According to phonons alone in PBEsol, at 300 K, Ta2WOs [Fm-3m] has an electron λ_mfp(300 K) of 30.2 nm.

At the phonons alone in PBEsol, at 300 K level, LuCo2Si2 [I4/mmm] shows an electron λ_mfp(300 K) of 10.9 nm.

According to phonons alone in PBEsol, at 300 K, L21 YAg2In has an electron λ_mfp(300 K) of 8.1 nm.

At the phonons alone in PBEsol, at 300 K level, CaRh2 [Fd-3m] shows an electron λ_mfp(300 K) of 2.1 nm.

According to phonons alone in PBEsol, at 300 K, Co2NiSi6 [P-3m1] has an electron λ_mfp(300 K) of 15.9 nm.

According to phonons alone in PBEsol, at 300 K, D023 MgAg3 has an electron λ_mfp(300 K) of 33.8 nm.

At the phonons alone in PBEsol, at 300 K level, ZrSnTe [P4/nmm] shows an electron λ_mfp(300 K) of 15.7 nm.

At the phonons alone in PBEsol, at 300 K level, AuIn2 [Fm-3m] shows an electron λ_mfp(300 K) of 15.5 nm.

At the phonons alone in r²SCAN, at 300 K level, BaIr2B2 [I4/mmm] shows an electron λ_mfp(300 K) of 11.2 nm.

At the phonons alone in PBEsol, at 300 K level, LiLaSb2 [P4/nmm] shows an electron λ_mfp(300 K) of 8.4 nm.

At the phonons alone in PBEsol, at 300 K level, LaIr2Ge2 [I4/mmm] shows an electron λ_mfp(300 K) of 9.8 nm.

At the phonons alone in PBEsol, at 300 K level, MAX-phase Ti2AlN shows an electron λ_mfp(300 K) of 8.7 nm.

According to phonons alone in PBEsol, at 300 K, LiLaSn2 [Cmcm] has an electron λ_mfp(300 K) of 7.7 nm.

At the phonons alone in PBEsol, at 300 K level, RbWO3 [Pm-3m] shows an electron λ_mfp(300 K) of 21.7 nm.

According to phonons alone in PBEsol, at 300 K, Ti3InC2 [R3m] has an electron λ_mfp(300 K) of 20.4 nm.

At the phonons alone in PBEsol, at 300 K level, Os2Be7Si2B [R3m] shows an electron λ_mfp(300 K) of 6.2 nm.